Relaxed structures from a DFT study of these cases:
- Fe on Ga's site with added H near the interface of Al2O3 on GaN(0001)
- Fe on Ga's site near the interface of Al2O3 on GaN(0001)

They can include metastable forms and reference structures, such as a clean host or a free molecule. Learned potentials proposed many of the starting structures, and made any amorphous part.

A periodic cell (Al52FeGa74H4N75O79, charge -2, net moment 3 μB), relaxed in r2SCAN:
285
Lattice="11.4785 0 0 -0.4415 11.47 0 -0.3313 -0.3754 23.6772" pbc="T T T"
N 7.865 5.502 0.024
N 0.794 10.092 0.02
N 8.742 2.461 0.096
N 2.527 4.011 0.071
N 10.957 4.791 0.115
N 6.964 8.557 0.138
N 6.542 0.178 0.216
N 0.337 1.693 0.175
N 4.751 6.269 0.158
N 1.687 7.066 0.238
N 3.909 9.37 0.181
N 10.048 7.838 0.279
N 9.157 10.892 0.274
Ga 5.162 1.489 0.668
Ga 2.159 2.198 0.698
Ga 7.357 3.743 0.673
Ga 2.545 10.632 0.742
Ga 8.301 0.737 0.847
Ga 10.477 3.013 0.766
Ga 4.314 4.473 0.75
Ga 1.226 5.249 0.802
Ga 9.579 6.009 0.802
Ga 6.558 6.754 0.771
Ga 3.483 7.577 0.816
Ga 0.346 8.362 0.83
Ga 5.673 9.834 0.824
Ga 10.97 11.343 0.794
Ga 8.686 9.086 0.883
N 5.189 1.45 2.649
N 2.114 2.21 2.658
N 10.502 2.98 2.71
N 7.397 3.736 2.664
N 4.309 4.496 2.705
N 1.229 5.27 2.736
N 9.613 6.022 2.745
N 6.532 6.793 2.724
N 3.439 7.567 2.745
N 2.541 10.629 2.697
N 10.955 11.381 2.729
N 8.288 0.699 2.767
N 0.356 8.337 2.757
N 8.724 9.095 2.797
N 5.653 9.862 2.753
Ga 3.434 0.944 3.338
Ga 5.642 3.221 3.334
Ga 6.508 0.192 3.37
Ga 0.356 1.705 3.356
Ga 8.729 2.49 3.372
Ga 2.55 3.982 3.362
Ga 10.943 4.756 3.39
Ga 7.842 5.505 3.364
Ga 4.764 6.279 3.361
Ga 1.674 7.051 3.397
Ga 10.062 7.81 3.395
Ga 6.959 8.575 3.409
Ga 3.872 9.362 3.37
Ga 0.797 10.118 3.409
Ga 9.18 10.89 3.397
N 6.517 0.185 5.315
N 3.428 0.947 5.285
N 0.351 1.705 5.302
N 8.742 2.473 5.325
N 5.647 3.229 5.291
N 2.543 3.988 5.316
N 10.945 4.756 5.339
N 7.85 5.519 5.311
N 4.762 6.293 5.311
N 1.668 7.045 5.335
N 10.063 7.811 5.334
N 6.969 8.59 5.347
N 3.873 9.354 5.309
N 0.786 10.11 5.342
N 9.179 10.883 5.333
Ga 4.316 4.502 5.931
Ga 11.388 -0.074 5.998
Ga 8.29 0.681 5.968
Ga 5.184 1.451 5.954
Ga 2.106 2.202 5.975
Ga 10.514 2.967 5.984
Ga 7.409 3.74 5.957
Ga 1.228 5.267 5.995
Ga 9.614 6.031 5.974
Ga 6.532 6.799 5.955
Ga 3.431 7.573 5.956
Ga 0.347 8.325 6.015
Ga 8.751 9.096 5.98
Ga 5.632 9.871 5.966
Ga 2.553 10.636 5.98
N 11.361 -0.033 7.911
N 8.282 0.673 7.919
N 5.184 1.468 7.898
N 2.101 2.202 7.935
N 10.513 2.972 7.942
N 7.413 3.742 7.906
N 4.316 4.516 7.876
N 9.594 6.016 7.922
N 6.54 6.816 7.9
N 3.427 7.577 7.904
N 0.329 8.24 7.933
N 8.768 9.094 7.928
N 5.641 9.879 7.912
N 2.597 10.664 7.887
N 1.225 5.246 7.965
Ga 8.74 2.452 8.536
Ga 5.637 3.239 8.508
Ga 2.572 3.971 8.544
Ga 4.764 6.309 8.489
Ga 6.985 8.622 8.515
Ga 3.847 9.381 8.533
Ga 6.506 0.206 8.553
Ga 3.425 0.923 8.579
Ga 0.345 1.667 8.619
Ga 10.906 4.757 8.576
Ga 7.84 5.527 8.558
Ga 1.668 7.059 8.574
Ga 10.077 7.788 8.584
Fe 0.788 10.095 8.63
Ga 9.214 10.89 8.569
N 5.63 3.253 10.441
N 4.78 6.321 10.417
N 6.484 0.251 10.509
N 3.399 0.917 10.549
N 8.738 2.452 10.482
N 2.603 3.966 10.514
N 7.811 5.529 10.527
N 6.992 8.664 10.453
N 3.856 9.375 10.485
N 9.216 10.888 10.528
N 0.344 1.631 10.632
N 10.875 4.74 10.561
N 1.698 7.017 10.574
N 10.066 7.744 10.551
N 0.8 9.992 10.68
Ga 7.392 3.716 11.05
Ga 1.225 5.209 11
Ga 5.631 9.921 11.049
Ga 10.478 2.921 11.131
Ga 4.374 4.558 11.067
Ga 6.511 6.87 11.064
Ga 3.483 7.589 11.082
Ga 8.782 9.11 11.083
Ga 8.282 0.665 11.169
Ga 5.138 1.518 11.172
Ga 2.119 2.201 11.198
Ga 2.522 10.598 11.21
Ga 9.535 6.016 11.268
Ga 0.342 8.234 11.264
Ga -0.502 11.254 11.297
H 8.305 0.636 12.707
O 1.101 5.024 12.843
O 6.581 7.379 12.839
O 7.316 3.377 12.885
O 4.768 4.782 12.921
O 3.879 7.508 12.894
O 9.07 8.974 12.929
O 5.35 9.988 12.879
O 4.79 1.945 12.957
O 1.835 2.45 13.053
O 10.394 2.998 13.089
O 9.023 6.133 13.143
O -0.281 10.743 13.142
O 2.567 10.859 13.123
O 0.211 7.857 13.198
Al 5.604 3.32 13.74
Al 8.141 7.677 13.653
Al 0.51 3.581 13.782
Al 5.296 8.373 13.797
Al 8.732 2.9 13.879
Al 4.017 6.066 13.918
Al 0.828 6.376 13.935
Al 4.183 10.879 13.927
Al 10.569 9.216 14.062
Al 1.131 11.159 14.306
Al 2.843 2.417 14.529
O 8.645 1.333 14.76
O -0.304 5.244 14.831
O 2.417 6.203 14.767
Al 9.329 5.737 14.911
O 6.963 8.615 14.858
O 5.519 0.465 15.016
O 4.112 3.615 15.006
O 4.256 9.411 14.973
O 5.076 6.848 15.067
O 9.634 7.623 15.115
O 0.415 0.805 15.178
O 6.633 2.979 15.237
O 8.968 4.014 15.187
O 0.723 9.655 15.25
O 9.44 10.243 15.237
O 3.022 0.785 15.264
Al 10.145 0.501 15.356
O 1.35 3.169 15.367
Al 7.009 1.175 15.587
O 7.521 5.935 15.668
Al 7.954 9.636 15.947
Al 6.494 7.314 16.124
Al 7.456 4.216 16.295
Al 4.479 0.849 16.5
Al 2.411 6.49 16.513
Al 0.622 1.972 16.63
Al -0.17 5.051 16.625
O 7.234 11.087 16.555
Al 4.346 3.97 16.732
Al 4.064 9.157 16.66
O 10.318 1.422 16.844
O 0.747 6.462 16.936
O 2.574 8.218 16.852
Al 0.979 9.131 16.897
O 9.725 5.825 16.968
Al 9.618 7.612 17.016
O 7.966 8.272 17.092
O 6.136 1.44 17.208
O 3.815 2.382 17.301
O 5.323 8.056 17.347
O 5.923 4.524 17.382
O 3.237 5.226 17.418
O 10.775 8.897 17.44
O -0.042 3.539 17.506
O 3.969 10.754 17.455
O 8.501 3.816 17.777
Al 9.568 2.461 18.02
Al 7.141 0.37 18.074
O 1.489 1.396 18.119
O 1.56 9.871 18.479
Al 9.061 5.362 18.694
O 8.488 1.192 18.751
Al 3.315 2.336 18.993
O 9.697 7.232 19.007
Al 5.069 7.682 19.062
Al 10.261 9.295 19.122
Al 1.523 -0.01 19.21
Al 5.896 4.647 19.211
O 5.9 10.798 19.247
O 2.13 3.686 19.332
O 8.671 10.124 19.33
O -0.638 11.015 19.311
Al 0.307 3.467 19.383
O 10.71 4.964 19.438
Al 2.928 5.326 19.37
O 4.648 6.017 19.42
O 3.744 8.817 19.411
Al 4.084 10.658 19.353
O 10.558 2.195 19.506
O 1.681 6.649 19.465
O 3.395 0.611 19.59
Al 1.944 8.453 19.649
Al 9.854 0.5 19.67
O 4.811 3.28 19.677
O 7.54 5.218 19.702
Al -0.19 6.668 19.808
O 6.499 8.096 19.928
Al 7.108 9.69 19.858
O 0.12 8.504 20.072
O 1.579 -0.273 21.128
O 6.735 2.096 21.324
O 0.537 3.63 21.3
O 3.048 5.135 21.293
O 3.975 10.625 21.312
O 9.313 0.628 21.399
O 3.394 2.291 21.529
O 5.809 4.782 21.515
O 10.786 6.321 21.547
O 2.043 8.662 21.463
Al 5.244 2.946 21.564
O 8.966 3.862 21.567
O 7.239 9.763 21.624
Al 3.162 0.462 21.677
Al 7.607 5.138 21.655
O 8.024 6.928 21.713
O 4.827 7.648 21.728
O 10.019 9.267 21.714
Al 0.475 9.598 21.762
Al 8.348 2.137 21.892
Al 2.232 3.648 21.871
Al 10.609 4.523 21.918
Al 6.632 8.073 21.887
Al 4.478 5.901 21.98
Al 3.666 9.011 22.013
Al 9.631 7.529 22.135
Al 8.761 10.481 22.14
H -0.016 1.296 22.831
H 6.247 -0.227 22.872
H 1.351 6.716 22.895
N 3.095 0.515 23.636
N 5.26 2.872 23.628

A periodic cell (Al52FeGa74H4N75O79, charge +2, net moment 3 μB), relaxed in r2SCAN:
285
Lattice="11.4785 0 0 -0.4415 11.47 0 -0.3313 -0.3754 23.6772" pbc="T T T"
N 7.864 5.508 0.044
N 0.794 10.101 0.033
N 8.743 2.468 0.115
N 2.529 4.016 0.072
N 10.956 4.795 0.126
N 6.538 0.184 0.227
N 0.335 1.701 0.185
N 4.747 6.276 0.168
N 1.685 7.073 0.246
N 6.96 8.563 0.152
N 3.905 9.376 0.187
N 10.044 7.843 0.291
N 9.152 10.899 0.282
Ga 5.161 1.496 0.661
Ga 2.157 2.208 0.685
Ga 7.357 3.75 0.671
Ga 4.311 4.482 0.746
Ga 2.546 10.642 0.727
Ga 8.297 0.743 0.842
Ga 10.474 3.021 0.765
Ga 1.226 5.254 0.79
Ga 9.576 6.014 0.797
Ga 6.554 6.76 0.768
Ga 3.48 7.585 0.808
Ga 0.342 8.367 0.818
Ga 5.669 9.841 0.818
Ga 10.963 11.351 0.781
Ga 8.681 9.094 0.875
N 5.18 1.462 2.656
N 2.104 2.224 2.663
N 10.494 2.991 2.721
N 7.386 3.747 2.674
N 4.299 4.51 2.713
N 1.22 5.282 2.738
N 6.519 6.804 2.734
N 2.537 10.643 2.699
N 10.942 11.396 2.732
N 8.277 0.708 2.776
N 9.601 6.029 2.751
N 3.427 7.581 2.752
N 0.344 8.343 2.759
N 8.71 9.106 2.805
N 5.64 9.873 2.76
Ga 3.427 0.963 3.312
Ga 0.347 1.72 3.334
Ga 5.631 3.235 3.321
Ga 2.54 3.999 3.346
Ga 4.752 6.292 3.35
Ga 6.495 0.203 3.356
Ga 8.715 2.503 3.354
Ga 10.934 4.77 3.373
Ga 7.828 5.516 3.351
Ga 1.665 7.06 3.375
Ga 10.044 7.816 3.364
Ga 6.942 8.585 3.395
Ga 3.862 9.373 3.35
Ga 0.788 10.128 3.355
Ga 9.165 10.9 3.374
N 6.496 0.2 5.317
N 3.412 0.971 5.283
N 0.337 1.72 5.309
N 8.721 2.488 5.319
N 5.624 3.247 5.291
N 2.522 4.014 5.315
N 10.926 4.773 5.337
N 7.826 5.537 5.311
N 4.734 6.319 5.314
N 1.645 7.064 5.338
N 10.035 7.821 5.326
N 6.94 8.609 5.349
N 3.848 9.377 5.319
N 0.77 10.122 5.31
N 9.164 10.896 5.341
Ga 11.372 -0.059 5.909
Ga 8.265 0.703 5.937
Ga 5.172 1.474 5.937
Ga 2.098 2.234 5.947
Ga 10.485 2.989 5.949
Ga 7.386 3.757 5.937
Ga 4.298 4.526 5.914
Ga 6.507 6.813 5.941
Ga 3.408 7.591 5.947
Ga 0.311 8.327 5.924
Ga 8.719 9.1 5.95
Ga 2.541 10.668 5.897
Ga 1.204 5.285 5.977
Ga 9.586 6.038 5.953
Ga 5.611 9.891 5.953
N -0.062 -0.085 7.933
N 8.276 0.678 7.902
N 5.154 1.478 7.894
N 2.094 2.242 7.921
N 10.494 2.969 7.919
N 7.39 3.752 7.894
N 4.292 4.545 7.865
N 9.573 6.031 7.912
N 6.508 6.834 7.895
N 3.376 7.615 7.914
N 0.272 8.333 7.936
N 8.733 9.09 7.912
N 5.577 9.906 7.919
N 2.497 10.712 7.896
N 1.186 5.304 7.963
Fe 0.795 10.083 8.19
Ga 8.712 2.468 8.524
Ga 5.611 3.263 8.496
Ga 2.555 4.027 8.533
Ga 7.808 5.537 8.548
Ga 4.735 6.33 8.486
Ga 6.938 8.629 8.51
Ga 9.146 10.865 8.531
Ga 6.48 0.228 8.553
Ga 3.412 0.991 8.6
Ga 0.354 1.735 8.57
Ga 10.877 4.771 8.569
Ga 1.646 7.084 8.61
Ga 10.004 7.781 8.603
Ga 3.817 9.386 8.569
N 5.594 3.269 10.424
N 4.744 6.354 10.41
N 6.968 8.685 10.444
N 6.437 0.271 10.509
N 8.708 2.463 10.463
N 2.578 4.01 10.494
N 10.85 4.77 10.546
N 7.784 5.539 10.513
N 3.778 9.412 10.513
N 9.157 10.889 10.481
N 3.349 0.927 10.557
N 0.325 1.713 10.56
N 1.65 7.075 10.596
N 10.042 7.757 10.555
Ga 7.355 3.729 11.044
Ga 1.196 5.23 11.02
Ga 11.295 -0.04 11.069
Ga 10.425 2.976 11.132
Ga 4.358 4.583 11.071
Ga 6.487 6.878 11.058
Ga 3.461 7.605 11.125
Ga 8.752 9.112 11.119
Ga 5.611 9.934 11.055
Ga 8.222 0.699 11.167
Ga 5.104 1.554 11.19
Ga 2.11 2.256 11.196
Ga 9.495 6.01 11.286
Ga 0.259 8.151 11.405
Ga 2.56 10.659 11.358
N 0.662 10.075 11.502
H 8.331 0.57 12.691
O 1.086 5 12.842
O 6.618 7.366 12.819
O 7.295 3.352 12.86
O 4.78 4.793 12.903
O 3.898 7.512 12.91
O 9.146 8.938 12.936
O 5.415 9.955 12.879
O 0.056 10.603 12.852
O 4.722 1.999 12.954
O 1.826 2.438 13.018
O 10.368 2.986 13.055
O 9.054 6.115 13.153
O 2.69 10.863 13.214
O 0.215 7.771 13.277
Al 8.163 7.65 13.663
Al 5.598 3.333 13.757
Al 0.488 3.545 13.789
Al 5.353 8.332 13.821
Al 8.7 2.893 13.883
Al 4.046 6.054 13.931
Al 0.855 6.295 14.011
Al 4.303 10.819 13.972
Al 10.585 9.03 14.219
Al 1.266 11.155 14.398
Al 2.879 2.408 14.482
O 8.624 1.305 14.715
O -0.289 5.163 14.849
O 2.461 6.154 14.773
O 7.013 8.587 14.846
Al 9.349 5.702 14.948
O 5.501 0.509 15.015
O 0.364 0.746 14.971
O 4.125 3.621 15.004
O 4.357 9.385 15.008
O 5.127 6.829 15.056
O 9.682 7.604 15.135
O 6.651 2.977 15.222
O 8.971 3.987 15.186
O 0.708 9.626 15.235
O 9.465 10.226 15.18
Al 10.123 0.495 15.325
O 2.977 0.799 15.313
O 1.37 3.11 15.324
Al 7.012 1.175 15.595
O 7.557 5.928 15.662
Al 7.982 9.624 15.942
Al 6.527 7.299 16.147
Al 7.465 4.205 16.305
Al 4.478 0.861 16.537
Al 2.446 6.5 16.513
O 7.258 11.081 16.529
Al 0.659 1.957 16.586
Al 4.344 3.974 16.741
Al -0.134 5.065 16.657
Al 4.105 9.153 16.697
O 10.363 1.457 16.762
O 0.747 6.543 16.82
O 2.612 8.225 16.816
Al 0.983 9.063 16.905
O 9.746 5.804 16.963
Al 9.624 7.586 17.083
O 7.981 8.262 17.087
O 6.158 1.432 17.21
O 3.836 2.39 17.331
O 5.931 4.532 17.373
O 3.223 5.219 17.427
O 5.346 8.028 17.362
O 10.764 8.903 17.436
O 0.036 3.546 17.501
O 3.985 10.756 17.463
O 8.521 3.798 17.774
O 1.488 1.31 18.021
Al 9.602 2.443 17.992
Al 7.166 0.353 18.069
O 1.559 9.831 18.471
O 8.536 1.166 18.709
Al 9.074 5.327 18.707
Al 3.402 2.348 19.047
O 9.702 7.204 18.997
Al 5.081 7.671 19.082
Al 10.281 9.318 19.126
Al 1.54 -0.025 19.174
Al 5.915 4.65 19.206
O 5.918 10.793 19.246
O -0.622 11.018 19.32
Al 0.333 3.461 19.383
O 2.163 3.653 19.36
O 10.734 4.956 19.433
Al 2.929 5.323 19.38
O 4.654 6.004 19.428
O 1.67 6.641 19.434
O 3.752 8.811 19.414
O 8.685 10.117 19.352
Al 4.102 10.655 19.368
O 10.588 2.188 19.479
O 3.4 0.609 19.588
Al 9.876 0.504 19.682
O 4.867 3.274 19.697
O 7.553 5.206 19.709
Al 1.947 8.444 19.659
Al -0.193 6.663 19.826
O 6.51 8.092 19.944
Al 7.119 9.686 19.871
O 0.113 8.495 20.082
O 1.591 -0.28 21.126
O 0.54 3.623 21.308
O 3.045 5.145 21.299
O 3.982 10.625 21.319
O 9.329 0.638 21.409
O 6.741 2.076 21.359
O 3.416 2.293 21.528
O 5.817 4.785 21.545
O 2.042 8.648 21.473
Al 5.265 2.95 21.581
O 8.97 3.86 21.582
O 10.78 6.314 21.558
O 7.241 9.765 21.64
Al 3.166 0.461 21.668
Al 7.612 5.14 21.658
O 8.025 6.927 21.731
O 4.83 7.649 21.739
O 10.028 9.27 21.739
Al 0.478 9.602 21.759
Al 8.357 2.137 21.903
Al 2.24 3.647 21.858
Al 10.614 4.517 21.922
Al 6.634 8.074 21.89
Al 4.481 5.903 21.981
Al 3.667 9.009 22.01
Al 9.632 7.533 22.141
Al 8.765 10.485 22.139
H -0.022 1.309 22.84
H 6.246 -0.22 22.883
H 1.354 6.724 22.902
N 3.093 0.526 23.643
N 5.261 2.879 23.651

A periodic cell (Al52FeGa74H4N75O79, charge -4, net moment 1 μB), relaxed in r2SCAN:
285
Lattice="11.4785 0 0 -0.4415 11.47 0 -0.3313 -0.3754 23.6772" pbc="T T T"
N 7.867 5.5 0.018
N 0.797 10.089 0.015
N 8.741 2.46 0.092
N 2.529 4.009 0.068
N 10.958 4.792 0.112
N 6.965 8.555 0.132
N 6.544 0.176 0.21
N 0.338 1.694 0.171
N 4.753 6.266 0.151
N 1.69 7.062 0.233
N 3.911 9.368 0.177
N 10.049 7.836 0.273
N 9.157 10.891 0.27
Ga 5.164 1.488 0.663
Ga 2.16 2.194 0.693
Ga 7.358 3.742 0.671
Ga 4.316 4.471 0.747
Ga 2.546 10.631 0.739
Ga 8.302 0.736 0.844
Ga 10.477 3.012 0.761
Ga 1.228 5.247 0.799
Ga 9.58 6.009 0.799
Ga 6.559 6.752 0.768
Ga 3.484 7.574 0.811
Ga 0.348 8.36 0.823
Ga 5.675 9.834 0.82
Ga 10.971 11.343 0.787
Ga 8.687 9.085 0.878
N 5.19 1.449 2.642
N 2.114 2.209 2.651
N 10.501 2.98 2.705
N 7.398 3.736 2.661
N 4.31 4.495 2.699
N 1.229 5.269 2.731
N 9.614 6.021 2.74
N 6.533 6.793 2.72
N 3.441 7.566 2.737
N 0.356 8.335 2.75
N 5.655 9.861 2.747
N 2.543 10.627 2.692
N 10.955 11.38 2.722
N 8.289 0.699 2.762
N 8.725 9.095 2.791
Ga 3.435 0.944 3.335
Ga 5.642 3.219 3.334
Ga 6.509 0.192 3.37
Ga 0.357 1.704 3.353
Ga 8.729 2.489 3.372
Ga 2.551 3.98 3.36
Ga 10.944 4.754 3.388
Ga 7.844 5.504 3.364
Ga 4.765 6.278 3.36
Ga 1.676 7.051 3.394
Ga 10.063 7.81 3.393
Ga 6.96 8.575 3.408
Ga 3.873 9.361 3.368
Ga 0.798 10.117 3.407
Ga 9.181 10.889 3.395
N 6.517 0.183 5.311
N 3.43 0.948 5.276
N 0.353 1.707 5.292
N 8.743 2.471 5.321
N 5.648 3.227 5.287
N 2.546 3.988 5.308
N 10.946 4.756 5.332
N 7.853 5.518 5.308
N 4.764 6.29 5.306
N 1.672 7.045 5.324
N 10.062 7.812 5.326
N 6.97 8.589 5.342
N 3.875 9.35 5.301
N 0.787 10.109 5.333
N 9.178 10.882 5.325
Ga 4.318 4.5 5.933
Ga 11.391 -0.074 6.003
Ga 8.291 0.679 5.972
Ga 5.182 1.449 5.957
Ga 2.108 2.2 5.973
Ga 10.516 2.966 5.984
Ga 7.41 3.738 5.958
Ga 1.232 5.268 5.992
Ga 9.617 6.034 5.976
Ga 6.533 6.798 5.956
Ga 3.431 7.572 5.956
Ga 0.35 8.326 6.022
Ga 8.754 9.097 5.979
Ga 5.63 9.869 5.969
Ga 2.553 10.634 5.986
N 11.339 -0.013 7.894
N 8.274 0.672 7.918
N 5.183 1.473 7.898
N 2.103 2.2 7.928
N 10.511 2.977 7.936
N 7.414 3.743 7.905
N 4.318 4.516 7.876
N 9.591 6.015 7.917
N 6.541 6.815 7.898
N 3.43 7.574 7.899
N 0.327 8.216 7.918
N 8.768 9.093 7.922
N 5.646 9.875 7.911
N 2.625 10.664 7.873
N 1.232 5.238 7.952
Ga 8.742 2.448 8.534
Ga 5.638 3.238 8.511
Ga 2.571 3.966 8.543
Ga 4.763 6.31 8.491
Ga 6.99 8.622 8.515
Ga 3.84 9.382 8.532
Ga 6.501 0.205 8.551
Ga 3.417 0.909 8.577
Ga 0.346 1.66 8.614
Ga 10.912 4.76 8.572
Ga 7.843 5.528 8.56
Ga 1.663 7.062 8.572
Ga 10.088 7.793 8.583
Fe 0.78 10.099 8.64
Ga 9.225 10.889 8.567
N 5.633 3.254 10.447
N 4.781 6.323 10.419
N 6.482 0.251 10.51
N 8.737 2.449 10.482
N 2.605 3.963 10.515
N 7.812 5.531 10.529
N 6.995 8.665 10.454
N 3.861 9.373 10.486
N 9.212 10.889 10.528
N 3.402 0.917 10.55
N 0.343 1.631 10.629
N 10.878 4.736 10.556
N 1.698 7.011 10.571
N 10.066 7.744 10.55
N 0.8 9.992 10.714
Ga 1.225 5.207 10.998
Ga 5.63 9.921 11.045
Ga 10.48 2.92 11.128
Ga 7.397 3.718 11.051
Ga 4.373 4.56 11.068
Ga 6.513 6.873 11.061
Ga 3.475 7.59 11.083
Ga 8.789 9.109 11.078
Ga 8.282 0.662 11.165
Ga 5.134 1.519 11.173
Ga 2.116 2.197 11.193
Ga 2.513 10.595 11.199
Ga 9.543 6.015 11.272
Ga 0.348 8.24 11.261
Ga -0.495 11.25 11.284
H 8.287 0.627 12.704
O 1.102 5.019 12.847
O 6.576 7.382 12.84
O 7.318 3.376 12.891
O 4.777 4.786 12.927
O 3.878 7.508 12.9
O 9.062 8.977 12.933
O 5.355 9.986 12.881
O 4.789 1.951 12.966
O 1.837 2.444 13.057
O 10.396 2.991 13.098
O 2.57 10.871 13.133
O 9.004 6.132 13.158
O 0.197 7.857 13.226
O -0.299 10.752 13.159
Al 5.608 3.325 13.741
Al 8.136 7.678 13.652
Al 0.514 3.573 13.779
Al 5.294 8.37 13.795
Al 8.737 2.901 13.878
Al 4.013 6.064 13.921
Al 0.822 6.374 13.936
Al 4.185 10.875 13.923
Al 10.568 9.218 14.054
Al 1.128 11.163 14.296
Al 2.851 2.42 14.525
O 8.643 1.333 14.761
O -0.311 5.245 14.835
O 2.413 6.199 14.775
Al 9.322 5.738 14.915
O 6.96 8.612 14.865
O 5.518 0.459 15.017
O 4.114 3.621 15.011
O 4.254 9.408 14.974
O 5.074 6.848 15.071
O 9.62 7.622 15.126
O 0.42 0.815 15.173
O 6.629 2.975 15.244
O 8.963 4.012 15.193
O 9.441 10.241 15.243
Al 10.152 0.499 15.341
O 3.022 0.799 15.279
O 0.733 9.673 15.259
O 1.355 3.175 15.373
Al 7.008 1.172 15.586
O 7.513 5.928 15.687
Al 7.957 9.632 15.949
Al 6.491 7.311 16.127
Al 7.454 4.21 16.302
Al 4.475 0.849 16.5
Al 2.405 6.483 16.519
Al 0.626 1.965 16.623
Al -0.175 5.036 16.623
O 7.23 11.081 16.552
Al 4.348 3.97 16.735
Al 4.058 9.152 16.658
O 10.321 1.405 16.841
O 2.567 8.213 16.856
Al 0.982 9.148 16.899
O 9.723 5.822 16.972
O 0.751 6.429 16.968
Al 9.617 7.61 17.018
O 7.964 8.274 17.102
O 6.135 1.434 17.209
O 3.82 2.383 17.309
O 5.32 8.056 17.348
O 5.924 4.514 17.392
O 3.246 5.228 17.424
O 10.781 8.89 17.441
O -0.061 3.522 17.505
O 3.969 10.75 17.453
O 8.502 3.808 17.78
Al 9.58 2.458 18.01
Al 7.145 0.366 18.07
O 1.488 1.392 18.115
O 1.565 9.876 18.482
O 8.492 1.191 18.744
Al 9.061 5.357 18.692
Al 3.321 2.338 19
O 9.699 7.232 19.008
Al 5.071 7.679 19.062
Al 10.261 9.289 19.124
Al 1.523 -0.008 19.212
Al 5.899 4.645 19.219
O 5.902 10.797 19.245
O 2.129 3.686 19.323
O 8.671 10.123 19.321
Al 4.085 10.657 19.35
O -0.637 11.011 19.308
Al 0.308 3.462 19.383
O 10.713 4.96 19.432
Al 2.93 5.325 19.37
O 4.652 6.016 19.424
O 3.747 8.816 19.407
O 10.56 2.189 19.505
O 1.689 6.648 19.474
O 3.399 0.611 19.586
Al 1.948 8.452 19.648
Al 9.854 0.496 19.666
O 4.814 3.278 19.681
O 7.544 5.216 19.703
Al -0.185 6.664 19.802
O 6.502 8.094 19.924
Al 7.111 9.687 19.854
O 0.125 8.5 20.067
O 1.583 -0.276 21.123
O 6.739 2.095 21.317
O 0.538 3.631 21.296
O 3.053 5.126 21.29
O 3.978 10.624 21.306
O 9.307 0.625 21.392
O 3.395 2.289 21.522
O 5.813 4.78 21.509
O 10.788 6.317 21.54
O 2.047 8.663 21.461
Al 5.246 2.942 21.566
O 8.969 3.86 21.564
O 7.242 9.761 21.619
Al 3.164 0.461 21.675
Al 7.611 5.138 21.657
O 8.026 6.927 21.709
O 4.828 7.646 21.722
O 10.019 9.264 21.703
Al 0.477 9.596 21.762
Al 8.351 2.136 21.889
Al 2.232 3.643 21.872
Al 10.611 4.522 21.919
Al 6.633 8.071 21.886
Al 4.48 5.898 21.976
Al 3.67 9.011 22.012
Al 9.635 7.527 22.131
Al 8.765 10.48 22.137
H -0.015 1.297 22.826
H 6.249 -0.229 22.866
H 1.353 6.712 22.89
N 3.098 0.512 23.629
N 5.262 2.871 23.619
